Q: What does r²SCAN+rVV10 give for an O atom (in F4HMoO; bonded to H and Mo, and to Ga of the surface) of the adsorbed product of the step O-MoF5* + H2O → O-MoF4(OH)* + HF (earlier: MoF6 binds at O-H and loses F as HF) on OH-terminated amorphous InGaZnO4 (6.9 OH nm⁻²) (areal coverage of 0.86 per square nanometer) (remark: one small patch, and a learned potential made the glass; the surface is metastable, as it has a lower form; the product may have lower forms)?
A: The bond length d(O-H) is 0.96 Å, the bond length d(O-Mo) is 2.11 Å, the interatomic distance of the O-Ga bond (adsorbate to substrate) is 1.92 Å and the height above the topmost non-hydrogen atom of the adsorbate-free surface is 0.5 Å.

Q: What does r²SCAN+rVV10 give for a surface O atom (bonded to H and Si, and to Mn of the adsorbate; level with the adsorbate-free surface's top heavy atom) beside the adsorbed product of the step O-Mn(EtCp)* + HCOOH → O-Mn(O2CH)* + EtCpH (earlier: Mn(EtCp)2 binds at O-H and loses EtCp as EtCpH) on low-cristobalite SiO2 (101) facet terminated by single silanols at 4.9/nm² (areal coverage of 0.61 per square nanometer) (remark: the product may have lower forms)?
A: The bond length d(O-H) is 0.97 Å, the bond length d(O-Si) is 1.65 Å and the bond length between surface O and adsorbate Mn is 2.40 Å.

Q: What does r²SCAN+rVV10 give for a surface O atom (bonded to H and 2 Al, and to W of the adsorbate; donating 2 H bonds to O; 0.1 Å below the adsorbate-free surface's top heavy atom; one of 2 alike) beside the adsorbed product of the step O-WCl4* + H2O → O-WCl3(OH)* + HCl (earlier: WCl5 binds at O-H and loses Cl as HCl) on hydroxylated alpha-phase Al2O3 (0001) with 15.3 × 10¹⁴ bridging OH groups per cm² (areal coverage of 0.73 per square nanometer) (remark: the product may have lower forms)?
A: The bond length d(O-H) is 0.98 Å, the length of the shortest oxygen–aluminum bond is 1.88 Å, the largest bond length d(O–Al) is 2.00 Å, the bond length between surface O and adsorbate W is 2.26 Å and the shortest donated H···O hydrogen-bond length is 1.97 Å.

Q: What does r²SCAN+rVV10 give for a surface O atom (bonded to H and Si, and to Al of the adsorbate; donating an H bond to O; 1.3 Å below the adsorbate-free surface's top heavy atom) beside intact adsorbed AlMe2Cl on amorphous Si2N2O with 1.7 NH2, 3.4 OH and 3.4 NH per nm² (coverage 0.85 per nm²) (remark: one small patch, and a learned potential made the glass; the surface is metastable, as it has a lower form)?
A: The bond length d(O-H) is 1.01 Å, the bond length d(O-Si) is 1.69 Å, the bond length between surface O and adsorbate Al is 1.91 Å and the H···A contact length of the donated hydrogen bond (A = O) is 1.53 Å.

Task: estimate the r²SCAN+rVV10 result for an O atom (in C5H3F6O2; bonded to H and C; donating an H bond to O) of reacted hexafluoroacetylacetone (enol) (turned into C5H3F6O2 (with H from the slab, on Si)) on Si(110) slab with every first-layer Si singly terminated by H (areal coverage of 0.80 per square nanometer) (remark: other products may be lower).
Answer: bond length d(O-H) 0.97 Å, bond length d(O-C) 1.34 Å, H···A contact length of the donated hydrogen bond (A = O) 2.17 Å and height above the topmost non-hydrogen atom of the adsorbate-free surface 3.1 Å

Q: What does r²SCAN+rVV10 give for an O atom (bonded to H, and to 3 W of the surface) of intact adsorbed OH on pristine tungsten (110) substrate (areal coverage of 0.88 per square nanometer)?
A: The bond length d(O-H) is 0.96 Å, the shortest O(adsorbate)–W(surface) bond length is 2.13 Å, the largest O(adsorbate)–W(surface) bond distance is 2.23 Å and the height above the topmost non-hydrogen atom of the adsorbate-free surface is 1.4 Å.

Q: What does r²SCAN+rVV10 give for a surface O atom (bonded to H and Sn, and to Ga of the adsorbate; donating an H bond to O; 0.1 Å above the adsorbate-free surface's top heavy atom) beside the adsorbed product of the step O-GaMe2* + H2O → O-GaMe(OH)* + CH4 (earlier: GaMe3 binds at O-H and loses Me as CH4) on hydroxylated rutile SnO2(110) with 4.7 terminal and 4.7 bridging OH per nm² (areal coverage of 0.78 per square nanometer) (remark: the product may have lower forms)?
A: The bond length d(O-H) is 0.98 Å, the bond length d(O-Sn) is 2.10 Å, the bond length between surface O and adsorbate Ga is 1.95 Å and the H···A contact length of the donated hydrogen bond (A = O) is 2.02 Å.

Q: What does r²SCAN+rVV10 give for a surface O atom (bonded to H and Zr; accepting an H bond from N; 0.4 Å above the adsorbate-free surface's top heavy atom) beside intact adsorbed (3-aminopropyl)triethoxysilane on hydroxylated m-ZrO2(-111) at a bridging OH coverage of 4.5 nm⁻² (areal coverage of 0.75 per square nanometer) (remark: a bond of the surface opens)?
A: The bond length d(O-H) is 0.96 Å, the bond length d(O-Zr) is 2.06 Å and the accepted H-bond length (H···acceptor, N donor) is 1.82 Å.

Task: estimate the RPBE at r²SCAN's lattice result for the complex formed by O at the P position and H at an interstitial site (O_P–H_i) in cubic GaP (q = +2, point group Cs).
Answer: bond length r(O–H) at the defect centre (64-site cell, one-point Brillouin-zone sampling) 0.980 Å